Formula	Space group	System	Method	Remark	Result
Pb<sub>3</sub>Sn<sub>2</sub>SSe<sub>4</sub>	R3m	(11-20) slab, 8.5 Å slab	PBEsol	-	VBM depth below vacuum 4.5 eV
PtCu<sub>3</sub>Al<sub>6</sub>	P3m1	-	PBEsol	-	electronic density of states near the Fermi level (within about 0.4 eV) 0.257 states/eV per atom
ordered Zr<sub>0.5</sub>Ti<sub>0.5</sub>Si	Pmn2<sub>1</sub>	(100) slab, 7.4 Å slab	PBE	-	work function φ 3.8 eV
CoCuAl	I4mm	-	PBEsol	-	electronic density of states near the Fermi level (within about 0.2 eV) 0.498 states/eV per atom; Fermi-surface average of v<sub>F</sub> 3.756 10⁵ m/s; G<sub>VRH</sub> 81.02 GPa; Young's modulus E in the Hill approximation 210.6 GPa; C<sub>11</sub> 240.1 GPa; C<sub>12</sub> 139.7 GPa
LiAsSe<sub>2</sub>	C2/m	(110) slab, 16.2 Å slab	PBEsol	-	z<sub>max</sub> − z<sub>min</sub> of the slab's atomic positions 13.91 Å
HfOS	P2<sub>1</sub>3	(001) slab, 5.7 Å slab	PW91	-	calculated bandgap energy 2.6 eV
ZnNiTe<sub>2</sub>	P-3m1	-	PBEsol	-	electronic density of states near the Fermi level (within about 0.2 eV) 0.579 states/eV per atom; Fermi-surface average of v<sub>F</sub> 6.143 10⁵ m/s
CoAl<sub>7</sub>	C2/m	(010) slab, 4.3 Å slab	PBEsol	-	average nearest-neighbor distance 2.604 Å; z<sub>max</sub> − z<sub>min</sub> of the slab's atomic positions 2.964 Å; closest atom–atom distance 2.148 Å
Pb4SSeTe2	P-1	neutral Se-on-Pb antisite (next to 1 S, 2 Se and 3 Te), 32-atom cell, from the pure elements	PET-OMAD-S (machine-learned potential)	-	E<sub>f</sub> 1.9 eV
ordered In<sub>0.4</sub>Ga<sub>0.6</sub>N	R3m	Sn substitutional on In (site 1 of 2), 25% Sn substitution	PBEsol	-	calculated ε(lowest unoccupied) − ε(highest occupied) 0.000 eV
beta-GaS	-	two-dimensional crystal, 1 ML	PET-OMAD-S (machine-learned potential)	doubtful: it includes the strain energy of another functional's geometry	formation enthalpy -0.7 eV atom⁻¹
Ag<sub>4</sub>AlGa<sub>3</sub>Se<sub>4</sub>Te<sub>4</sub>	C2	-	PBEsol	-	mean nearest-neighbour (NN) distance of aluminum for a coordination number of 4 2.520 Å; mean nearest-neighbour (NN) distance of gallium for a coordination number of 4 2.531 Å
ordered Hf<sub>0.5</sub>Zr<sub>0.5</sub>O<sub>2</sub>	Cmmm	neutral Zr vacancy, supercell size: 24 atoms	PBEsol	-	net spin magnetic moment per cell 3.93 μB; largest single-site spin moment (m<sub>max</sub>) 0.755 μB
Al<sub>6</sub>P<sub>5</sub>As	Pmm2	neutral P vacancy (site 2 of 3), supercell size: 24 atoms	LDA	-	calculated widest DOS gap near the Fermi level E<sub>F</sub> 0.566 eV; calculated ε(lowest unoccupied) − ε(highest occupied) 0.000 eV
ordered Zr<sub>0.5</sub>Ti<sub>0.5</sub>C	R-3m	(11-20) slab, 8.0 Å slab	r²SCAN	doubtful: it includes the strain energy of another functional's geometry	surface energy 3.5 J m⁻²
PtAu	P4/mmm	-	SevenNet-l3i5 (machine-learned potential)	-	Θ<sub>D</sub> (elastic) 188.2 K